According to scalar-relativistic r2SCAN, a free pair of neutral strontium and tellurium atoms (spin-polarized (unrestricted), lowest state found) has a ⟨S²⟩ value at R = 2.2 Å of 0.00, a ⟨S²⟩ value at R = 2.4 Å of 0.00 and a ⟨S²⟩ value at R = 2.6 Å of 0.00.

At the scalar-relativistic r2SCAN level, a free pair of neutral calcium and osmium atoms (spin-polarized (unrestricted), lowest state found) shows a twice the total spin projection (2S_z) at 0.7 Å of 0.00, a twice the total spin projection (2S_z) at 0.8 Å of 0.00, a twice the total spin projection (2S_z) at 0.9 Å of 0.00, a twice the total spin projection (2S_z) at 1 Å of 0.00, a twice the total spin projection (2S_z) at 1.1 Å of 0.00 and a twice the total spin projection (2S_z) at 1.2 Å of 0.00.